Formula  Space group  Case  Functional  Remark  Ionization energy [eV]  measured
ordered Cd<sub>0.5</sub>Zn<sub>0.5</sub>Te(110) surface  Pmc2<sub>1</sub>, No. 26  7.7 Å thick film  LDA  -  5.54  -
AgInSe<sub>2</sub>  -  thin (11-20)-oriented layer, ~9 Å thick, indexed on the ordered crystal's axes  HISS  doubtful: this k-mesh is coarse for a metal  6.31  -
ScSiSe3  -  Tl substituting for Si in a sheet, 1 in 8  PBEsol  -  5.67  -
MgAc<sub>2</sub>O<sub>4</sub>(100) surface  I4/mmm, No. 139  7.9 Å thick film  HISS  -  5.36  -
Li3Tl2Br5  C2/m  (010) surface, 4.2 Å film  HSE06  -  7.17  -
cuprite Cu<sub>2</sub>O(311) surface  -  5.1 Å thick film  HISS  -  6.53  Cu2O (Pn-3m): ionisation energy = 5.4 eV
HgZnS2  -  (100) film, about 10 Å thick (on the ordered crystal's own axes)  LDA  -  5.98  -
HfPtSe<sub>3</sub>Te  Cm, No. 8  free-standing 2D crystal, 2-layer  HISS  doubtful  4.97  -
RbBr<sub>2</sub>Cl(010) surface  Cm, No. 8  12.8 Å thick film  LDA  -  6.55  -
Cs<sub>3</sub>K<sub>2</sub>AuAs<sub>2</sub>(11-20) surface  R-3m, No. 166  6.0 Å thick film  r2SCAN  -  1.47  -
Pb3SSe2  P21/m  (010) surface, 6.4 Å film  WC  -  4.57  -
ordered InP<sub>0.75</sub>As<sub>0.25</sub>(11-20) surface  R3m, No. 160  10.5 Å thick film  PBEsol+D3(BJ)  -  5.05  -
ordered Ga<sub>0.4</sub>Al<sub>0.6</sub>P(11-20) surface  R3m, No. 160  5.8 Å thick film  HSEsol  -  6.06  -
AuGaS<sub>2</sub>(010) surface  Cc, No. 9  12.6 Å thick film  r2SCAN  -  5.90  -
Al<sub>2</sub>WO<sub>6</sub>(11-20) surface  P-31m, No. 162  9.5 Å thick film  PBEsol  -  7.44  -
K<sub>5</sub>H<sub>4</sub>F(100) surface  Immm, No. 71  3.9 Å thick film  r2SCAN  -  3.66  -
LiCrGe<sub>2</sub>O<sub>6</sub>(001) surface  C2/c, No. 15  5.1 Å thick film  PBEsol  -  5.54  -
KAg2SbSe4  I-42m  (100) surface, 10.5 Å film  r2SCAN  -  5.08  -
V2TiO5  Cmcm  (001) surface, 9.7 Å film  HSE06  -  4.82  -
Bi<sub>2</sub>OS<sub>2</sub>  C2/m, No. 12  free-standing 2D crystal, 2-layer  TASK  -  5.37  -
ScAl<sub>5</sub>N<sub>6</sub>(10-10) surface  P31m, No. 157  4.8 Å thick film  LDA  -  5.88  -
HgSbTeI(010) surface  Cm, No. 8  8.5 Å thick film  PBEsol  -  4.93  -
Ba<sub>2</sub>GeNAs(010) surface  P2<sub>1</sub>/m, No. 11  10.4 Å thick film  HSE06  -  3.07  -
ordered BiSbS<sub>1.5</sub>Te<sub>1.5</sub>  P2/m, No. 10  free-standing 2D crystal, 3-layer  LDA  -  5.12  -